Task: estimate the HSEsol result for HgMg2Se3 (Cc, No. 9).
Answer: computed Eg^dir 2.13 eV, bandgap calculated with spin–orbit coupling (SOC) 2.01 eV, volumetric mass density 5.05 g/cc and energy relative to the most stable decomposition products 26 meV per atom

Q: What does r2SCANh give for Nb4Li2O11 (C2/c, No. 15)?
A: The computed Eg^dir is 4.21 eV, the bandgap calculated with spin–orbit coupling (SOC) is 3.94 eV, the volumetric mass density is 4.58 g/cc and the energy relative to the most stable decomposition products is 47 meV per atom.

Q: What does HSE06 hybrid DFT give for Cd3Te2S (P3m1, No. 156)?
A: The computed Eg^dir is 0.98 eV.

Q: What does r2SCANh give for Ti2SrO5 (Pnma, No. 62)?
A: The computed Eg^dir is 4.40 eV, the bandgap calculated with spin–orbit coupling (SOC) is 4.37 eV, the volumetric mass density is 4.23 g/cc and the energy relative to the most stable decomposition products is 13 meV per atom.

Task: estimate the HSEsol result for ordered ZnSe0.25S0.75 (Pmn21, No. 31).
Answer: computed Eg^dir 3.09 eV, bandgap calculated with spin–orbit coupling (SOC) 3.03 eV, volumetric mass density 4.52 g/cc and energy relative to the most stable decomposition products 6 meV per atom

Q: What does r2SCAN0 give for YRb3F6 (P21/c, No. 14)?
A: The computed Eg^dir is 9.75 eV, the volumetric mass density is 3.70 g/cc and the energy relative to the most stable decomposition products is 9 meV per atom.

Q: What does r2SCAN0 give for TaInBa2O6 (Fm-3m, No. 225)?
A: The computed Eg^dir is 7.13 eV, the volumetric mass density is 7.86 g/cc and the energy relative to the most stable decomposition products is -81 meV per atom.

Task: estimate the HSE06 hybrid DFT result for Sr7W4O19 (C2/m).
Answer: computed Eg^dir 4.24 eV

As measured, InN (wurtzite, P63mc) has a band gap of 0.7 eV (298 K, approximate).
Q: What does r2SCAN meta-GGA give for rock-salt InN (Fm-3m, No. 225)?
A: The computed Eg^dir is 1.27 eV.

In experiments on Ga3Ba3N5 (C2/c), the density is 6.004 g/cm³ (monoclinic, calculated from X-ray cell).
Q: What does PBE0 give for Ga3Ba3N5 (C2/c, No. 15)?
A: The computed Eg^dir is 3.31 eV, the bandgap calculated with spin–orbit coupling (SOC) is 3.26 eV, the volumetric mass density is 6.02 g/cc and the energy relative to the most stable decomposition products is 8 meV per atom.

Task: estimate the HSE06 hybrid DFT result for HfNaCsTe3 (C2/c, No. 15).
Answer: computed Eg^dir 1.78 eV

In experiments on Al4SiO8 (mullite, Pbam), the band gap is 7.7 eV (single crystal, 2:1-mullite).
Q: What does HSE06 hybrid DFT give for Al4SiO8 (C2/m)?
A: The computed Eg^dir is 6.69 eV.

In the lab, HfSiO4 (I41/amd) shows a density of 7 g/cm³ (hafnon, zircon type).
Task: estimate the HSE06 hybrid DFT result for hafnon (HfSiO4).
Answer: computed Eg^dir 7.61 eV, volumetric mass density 6.94 g/cc and energy relative to the most stable decomposition products -22 meV per atom

Task: estimate the HSE06 hybrid DFT result for BaZn2O3 (Immm).
Answer: computed Eg^dir 3.76 eV

Task: estimate the HSE06 hybrid DFT result for SnCaBa (Pnma, No. 62).
Answer: computed Eg^dir 0.66 eV

Task: estimate the HSE06 hybrid DFT result for Ba3MgTa2O9 (P-3m1).
Answer: computed Eg^dir 5.05 eV